Computed values

* KNaZnS2 [C2/c]: r2SCAN+rVV10 hole mass (along b) 1.3 m_e, hole mass (at 15° from a) 1.7 m_e, hole mass (at 15° from the normal to the ab plane) 3.5 m_e
* MgAl6O10 [Cm]: r²SCAN hole mass (along a) 1.4 m_e, hole mass (along b) 8.7 m_e
* Cs2CuI2Br4 [I4/mmm]: r2SCAN+rVV10 hole mass (in the ab plane) 0.75 m_e
* BiCuMo2O8 [P1]: r²SCAN hole mass (at 10° from [1−10]) 2.8 m_e, hole mass (at 21° from the normal to the bc plane) 4.9 m_e, hole mass (at 9° from the normal to the ab plane) 22 m_e
* LiTlZrF6 [P-31c]: r²SCAN hole mass (in the ab plane) 3.0 m_e, hole mass (along c) 1.0 m_e
* MgZnS2 [R3m]: r²SCAN hole mass (in the ab plane) 0.75 m_e, hole mass (along c) 3.0 m_e
* Bi3O4At [P4/mmm]: r²SCAN hole mass (in the ab plane) 0.39 m_e
* CsPbCl5 [Immm]: r2SCAN+rVV10 hole mass (along b) 2.5 m_e, hole mass (along a) 3.7 m_e, hole mass (along c) 28 m_e
* H4N2SO2 [Fdd2]: r2SCAN+rVV10 hole mass (along b) 2.3 m_e, hole mass (along a) 7.0 m_e, hole mass (along c) 12 m_e
* K3Pr2TmTe6 [C2/m]: r2SCAN+rVV10 hole mass (along a) 0.40 m_e, hole mass (along b) 0.40 m_e, hole mass (normal to the ab plane) 2.1 m_e
* CsLaNb2O7 [P4/mmm]: r²SCAN hole mass (in the ab plane) 2.1 m_e
* CdI2-type CoBr2: r2SCAN+U+rVV10 hole mass (in the ab plane) 1.7 m_e
* Sr7CaPt2O12 [R32]: r²SCAN hole mass (in the ab plane) 3.0 m_e, hole mass (along c) 1.8 m_e
* K2TiSb2S6 [C2/m]: r2SCAN+rVV10 hole mass (along b) 0.14 m_e, hole mass (along a) 0.26 m_e, hole mass (normal to the ab plane) 6.9 m_e
* β-Sn2P2O7: r²SCAN hole mass (at 14° from the normal to the ab plane) 1.2 m_e, hole mass (at 6° from the normal to the ac plane) 2.6 m_e, hole mass (at 12° from a) 3.7 m_e
* K3NaS2 [Ibam]: r2SCAN+rVV10 hole mass (along c) 6.5 m_e, hole mass (along a) 9.6 m_e, hole mass (along b) 42 m_e